Simulation summary

Q: What does LAK give for Sc3Al2As3Se3 [Pmm2]?
A: The electron effective mass m* is 0.82 m0.